Compound, Space group, Case, Theory, Conduction band minimum below the vacuum level [eV]
(100)-oriented ordered AgCl0.5Br0.5 surface, Fmm2, 11.2 Å film, PBEsol, 4.5